With DFT-LDA, we obtain for YIn2N3 (Immm) a theoretical band gap E_g of 0.37 eV.
Calculations on In substituting for W in WPt2 (Immm) (1 in 9) with HSE06 hybrid DFT yield a density of states within about 0.4 eV of the Fermi energy of 0.395 states/eV per atom.
Calculations on a C atom occupying a N lattice site (site 2 of 5) in AlN (R3m) (1 in 35) with PBEsol+SOC yield a net magnetic moment of the simulation cell (spin only) of 1.01 Bohr magnetons, a highest spin moment of any atom of 0.277 Bohr magnetons and a largest magnitude of the atomic orbital moment μ_L of 0.000 Bohr magnetons.
With GGA-PBEsol, we obtain for a neutral Ga-on-Zn antisite (site 3 of 3) in Sr2Zn4Ga3Ge (C222) (30-atom cell, from the pure elements) an E_form of -0.21 eV.
With r2SCAN meta-GGA, we obtain for MgZnTe2 (010) (Pna2_1) (4.4 Å film) a theoretical min. direct gap of 3.412 eV.
With HSEsol, we obtain for V2MoMn (P4/mmm) a density of states within about 0.4 eV of the Fermi energy of 0.463 states/eV per atom.
Calculations on a Sr atom occupying a Rh lattice site in WRh3 (P6_3/mmc) (1 in 18) with GGA-PBEsol yield a density of states within about 0.4 eV of the Fermi energy of 0.773 states/eV per atom.
Calculations on an Er atom occupying a Gd lattice site in GdScO3 (Pnma) (12.5% Er) with HSE06 hybrid DFT yield a theoretical ε(lowest unoccupied) − ε(highest occupied) of 6.030 eV, a net magnetic moment of the simulation cell (spin only) of 52 Bohr magnetons and a highest spin moment of any atom of 6.847 Bohr magnetons.
Calculations on Ta4Pt5Zn (101) (P4/mmm) (11.1 Å film) with r2SCAN meta-GGA yield an average nearest-neighbor distance ⟨d_NN⟩ of 2.711 Å, a z_max − z_min of the slab's atomic positions of 10.54 Å and a smallest interatomic separation of 2.630 Å.
Calculations on RbSb (001) (P2_12_12_1) (12.7 Å film) with r2SCAN+rVV10 yield a valence band maximum below the vacuum level of 2.29 eV.
With HSE06 hybrid DFT, we obtain for Al7P4SbAs2 (P1) (remark: doubtful: it includes the strain energy of another functional's geometry) an enthalpy of mixing ΔH_mix from the R3 end members Al7P4Sb3 and Al7P4As3 of 5.652 meV per atom.
With GGA-PBEsol, we obtain for a neutral Rh-on-vanadium antisite in V2Rh9Al (P4/mmm) (48-atom cell, from the pure elements) an E_form of 1.87 eV.